First-principles data

Within r2SCAN meta-GGA, MnFe<sub>2</sub>B<sub>4</sub> [Immm, orthorhombic] is found to have a density of 6.28 g/cm³, an energy above competing phases of 29 meV/atom, a cohesive energy of 5.59 eV/atom and a states at Fermi level of 0.25 per eV per atom.
Fe9ZnAl17 [I4mm] was studied in r2SCAN meta-GGA, where its density equals 4.98 g/cm³, its energy above competing phases equals 28 meV/atom, its cohesive energy equals 4.09 eV/atom and its states at Fermi level equals 0.25 per eV per atom.
Within r²SCAN+rVV10, ScS<sub>2</sub> [C2/c, monoclinic] is found to have an energy of formation of -1.81 eV/atom.
Within r2SCAN meta-GGA, Cu2Ni2Fe5O12 [C2/m] is found to have an energy of formation of -1.28 eV/atom.
LaYCo<sub>2</sub>Ru<sub>2</sub> [Imm2, orthorhombic] was studied in GGA-PBEsol, where its bulk modulus equals 146 GPa.
Within AFQMC on cohesion (with the RPA's size correction), zinc-blende BeS [F-43m] is found to have a cohesive energy by AFQMC of 4.58 eV per atom and a share of the cohesive energy that comes from correlation of 27 %. When it is measured, the cohesive energy is 200 kcal/mol, or 4.34 eV per atom (four-coordinate structure).
CuMg<sub>4</sub>V<sub>2</sub>O<sub>10</sub> [C2/m, monoclinic] was studied in HSE06 hybrid DFT, where its energy of formation equals -2.39 eV/atom.
Within r2SCAN meta-GGA, Ba<sub>3</sub>YWAs<sub>5</sub> [P-62m, hexagonal] is found to have a net moment of 0.00 μB/atom.
Within r2SCAN meta-GGA, Sr4O2(SO4)S [P1] is found to have an energy of formation of -2.53 eV/atom.
Within r²SCAN+rVV10, Bi<sub>2</sub>IrO<sub>7</sub> [P2<sub>1</sub>/c, monoclinic] is found to have a largest atomic moment of 0.57 μB, a magnetisation of 0.01 T, a size of the spin polarisation at Fermi level of 25 % and a lead of parallel spins over the best other order of -32 meV per magnetic atom.
La<sub>5</sub>CoGa<sub>2</sub> [Pbam, orthorhombic] was studied in r2SCAN meta-GGA, where its shear modulus equals 16 GPa and its Young's modulus equals 42 GPa.
Within r2SCAN meta-GGA, CaAuSF [Cmme, orthorhombic] is found to have a density of 6.72 g/cm³, an energy above competing phases of 59 meV/atom and a cohesive energy of 4.52 eV/atom.
Within r2SCAN meta-GGA, Ba<sub>7</sub>Lu<sub>3</sub>Bi<sub>5</sub>O<sub>24</sub> [P2<sub>1</sub>/m, monoclinic] is found to have a calculated band gap of 0.31 eV.
Hf<sub>4</sub>CrNi<sub>3</sub>As<sub>4</sub>(100) [Pm, monoclinic] was studied in r2SCAN meta-GGA, where its surface energy equals 1.75 J/m2.
Sc<sub>2</sub>Ge [Pmma, orthorhombic] was studied in r2SCAN meta-GGA (remark: the magnetic order is undecided), where its largest atomic moment equals 0.18 μB, its magnetisation equals 0.00 T, its size of the spin polarisation at Fermi level equals 0.00 % and its lead of parallel spins over the best other order equals -4 meV per magnetic atom.
carbon dioxide [P4<sub>2</sub>/mnm, tetragonal] was studied in r2SCAN meta-GGA, where its shear modulus equals 4 GPa and its Young's modulus equals 10 GPa. In the lab, CO2 (solid, Pa-3) shows a Young's modulus of 13.12 GPa (80 K).
The (112) surface of TmFePt6 [P4/mmm] was studied in r2SCAN meta-GGA, where its work function equals 4.89 eV.
Cu<sub>2</sub>ZrO<sub>5</sub> [C2/m, monoclinic] was studied in r2SCAN meta-GGA, where its volume equals 12.4 Å³/atom.
LaMg<sub>2</sub>MnGaP<sub>4</sub> [Pnma, orthorhombic] was studied in r²SCAN+rVV10, where its energy of formation equals -0.82 eV/atom.
Mn<sub>3</sub>Fe<sub>4</sub>Pd(131) [Fmmm, orthorhombic] was studied in r2SCAN meta-GGA, where its surface energy equals 1.89 J/m2.
Within HSE06 hybrid DFT, Sc<sub>3</sub>Zr<sub>3</sub>Si<sub>2</sub>P<sub>4</sub>S<sub>24</sub>Cl [P1, triclinic] is found to have a calculated band gap of 2.20 eV.
Ca5Sb3 [P63/mcm] was studied in r²SCAN+rVV10 (remark: the magnetic order is undecided), where its net moment equals 0.12 μB/atom.
Within r2SCAN meta-GGA, V<sub>2</sub>W<sub>2</sub>Cl<sub>9</sub> [P1, triclinic] is found to have an energy of formation of -1.18 eV/atom.
L12 Fe<sub>3</sub>Ga [Pm-3m, cubic] was studied in r2SCAN meta-GGA, where its net moment equals 1.82 μB/atom.